HSE run on α-Al2O3, pair made of gallium at the aluminum position and lanthanum at the aluminum position (Ga_Al–La_Al), charge -1, spin 1/2, about C1 symmetry, nucleus: O with 3 Al at 1.84 to 1.97 Å, 2.28 Å from the atom with the most spin (remark: this charge is never the stable one) finished: p-projected spin magnetization within the atom's PAW sphere = 0.022 electrons
HSE run on α-quartz SiO2 [P3221, #154], pair made of carbon at the silicon position and zirconium at the silicon position (C_Si–Zr_Si), charge -1, spin 1/2, about C1 symmetry, nucleus: O with 1 C at 1.38 Å and 1 Si at 1.63 Å, 1.38 Å from the atom with the most spin (remark: a lower, rearranged state exists) finished: p-projected spin magnetization within the atom's PAW sphere = 0.066 electrons
HSE run on GaN, pair made of aluminum at the gallium position and lithium at the gallium position (Al_Ga–Li_Ga), charge 0, spin 1, about C1 symmetry, nucleus: Li with 4 N at 1.92 to 2.32 Å, part of the defect, 2.27 Å from the atom with the most spin finished: p-projected spin magnetization within the atom's PAW sphere = 0.006 electrons
HSE run on AlN, pair made of carbon at the nitrogen position and lithium at the aluminum position (C_N–Li_Al), charge 0, spin 1/2, about Cs symmetry, nucleus: N with 1 C at 1.55 Å and 3 Al at 1.87 to 2.04 Å, 1.55 Å from the atom with the most spin (remark: this charge is never the stable one) finished: p-projected spin magnetization within the atom's PAW sphere = 0.053 electrons